Calculated properties

(110) Ge2NbSi4W2 surface in I4mm, 9.2 Å thick by DFT (r2SCAN) → density of states within about 0.2 eV of the Fermi level 0.532 states/eV per atom